Computed values

diamond cubic Si [Fd-3m], Sb on Si's site next to Zn on Si's site, charge 0, spin 1/2, about Cs symmetry, nucleus: Si with 1 Zn at 2.32 Å and 3 Si at 2.33 to 2.34 Å, 4.01 Å from the atom with the most spin by DD-PBE0 on HSE06 geometries (remark: probably depends on the cell's size) → net spin within the atom's Voronoi cell 0.007 electrons